Simulation summary

RuCu (P4mm)
functional: BLYP
density of states within about 0.2 eV of the Fermi level: 1.086 states/eV per atom

Ca3S2Se (P-3m1)
functional: r2SCANh
calculated smallest direct gap: 3.976 eV

BaSr3Ca2O6 (C2/m)
functional: r2SCAN0
calculated band gap: 5.09 eV

Sc5InGaN7 (R3m)
functional: PET-OMat-S+D3(BJ) (machine-learned potential)
formation energy: -1.51 eV per atom